DFT results

TiPt2SSe5 (P3m1), Sb substituting for S, 1 in 4 by MS1 -> density of states within about 0.4 eV of the Fermi level 0.275 states/eV per atom
rhombohedral Sc-Ir-Pt-Zn compound Sc$_4$IrPt$_2$Zn (R$\bar{3}$m), Va$_\text{Zn}$[0], 32-atom supercell by PBEsol -> density of states within about 0.4 eV of the Fermi level 0.568 states/eV per atom
GeSi7C7Sn (R3m), As substituting for C (site 4 of 7), 14.3% As by PBEsol -> density of states within about 0.4 eV of the Fermi level 0.183 states/eV per atom
6H-BaFeO$_3$, K$_\text{Ba}$ (site 2 of 2), 1 in every 6 substituted by PBEsol -> density of states within about 0.4 eV of the Fermi level 0.278 states/eV per atom, spin polarisation near the Fermi level -18.49 %, net spin moment of the cell 20.54 μB, largest spin moment on one atom 3.438 μB